{"formula": "MoReO6", "case": "sheet, in the unit cell of WMoO6", "xc": "GGA-PBE", "average nearest-neighbor distance [Å]": 1.812, "vertical distance between the top and bottom atoms [Å]": 6.344, "average Re-site bond length (5 nearest neighbors) [Å]": 1.879}